DFT results

Calculations on V4CrCN4 (I4mm) with DFT (r2SCAN) (remark: doubtful) yield a density of states within about 0.2 eV of the Fermi level of 0.549 states/eV per atom, a spin polarisation near the Fermi level of -24.27 % and a largest spin moment on one atom of 2.477 μB. With PBEsol+SOC, we obtain for Au₂NiSn (#123) a density of states within about 0.2 eV of the Fermi level of 0.642 states/eV per atom. With r²SCAN+D4, we obtain for C2CuN2Se2 (C2/m) (at 2 GPa) (remark: doubtful) a density of states within about 0.2 eV of the Fermi level of 0.332 states/eV per atom and a largest spin moment on one atom of 0.000 μB. With DFT (r2SCAN), we obtain for Mn₂Sn (#189) a density of states within about 0.2 eV of the Fermi level of 0.554 states/eV per atom, a spin polarisation near the Fermi level of -50.25 % and a largest spin moment on one atom of 3.447 μB. With TM, we obtain for Mg4ZrAg5 (P4/mmm) a density of states within about 0.2 eV of the Fermi level of 0.476 states/eV per atom. With DFT (PBEsol), we obtain for Mn3B4 (Immm) (-1.6% biaxial strain in the (100) plane) a density of states within about 0.2 eV of the Fermi level of 0.618 states/eV per atom, a spin polarisation near the Fermi level of 11.80 %, a largest spin moment on one atom of 1.530 μB, an energy relative to the unstrained cell of 7.355 meV/atom and a mean in-plane stress, positive in tension of -8.961 GPa. As measured, unstrained Mn3B4 (Immm) has an ordered moment of 0.44 μB (powder, for Mn, Mn at 4(g) site, neutron diffraction). Calculations on Nb₅Mo (#123) with DFT (LDA) yield a density of states within about 0.2 eV of the Fermi level of 1.205 states/eV per atom. With v2-sregTM, we obtain for rock-salt yttrium monosulfide (#225) a density of states within about 0.2 eV of the Fermi level of 0.455 states/eV per atom and a mean Fermi velocity of 8.681 10⁵ m/s. With DFT (LDA), we obtain for β1-Cu3Al (Fm-3m) (-0.75% biaxial strain in the (110) plane) a density of states within about 0.2 eV of the Fermi level of 0.262 states/eV per atom and a mean Fermi velocity of 11.92 10⁵ m/s. Calculations on indium monoselenide (#221) (in the InTe lattice) with MS0 yield a density of states within about 0.2 eV of the Fermi level of 0.547 states/eV per atom and a mean Fermi velocity of 6.188 10⁵ m/s. With DFT (PBEsol), we obtain for purple plague (AuAl₂) (-1% strain applied along the [110] axis) a density of states within about 0.2 eV of the Fermi level of 0.304 states/eV per atom, a mean Fermi velocity of 10.85 10⁵ m/s, an energy relative to the unstrained cell of 0.495 meV/atom and a uniaxial stress, positive in tension of -0.919 GPa. With MS0, we obtain for CaCo2Ga2 (I4/mmm) a density of states within about 0.2 eV of the Fermi level of 0.426 states/eV per atom. With optPBE-vdW, we obtain for Au8In (I4/mmm) (-0.75% uniaxial strain along [110]) (remark: doubtful) a density of states within about 0.2 eV of the Fermi level of 0.329 states/eV per atom. With DFT (PBEsol), we obtain for PdNi₂Al (#123) a density of states within about 0.2 eV of the Fermi level of 0.900 states/eV per atom, a mean Fermi velocity of 2.615 10⁵ m/s, a spin polarisation near the Fermi level of -37.82 %, a shear modulus (Hill average) of 83.87 GPa, a Young's modulus (Hill average) of 220.2 GPa and an elastic constant C11 of 257.1 GPa. With DFT (r2SCAN), we obtain for WCo5 (Cmmm) a density of states within about 0.2 eV of the Fermi level of 0.836 states/eV per atom, a spin polarisation near the Fermi level of -55.50 % and a largest spin moment on one atom of 1.560 μB. Calculations on AuCuIn2Pb4 (P3m1) (on the lattice of AuCuIn2Sn4) with BEEF-vdW (remark: doubtful) yield a density of states within about 0.2 eV of the Fermi level of 0.429 states/eV per atom.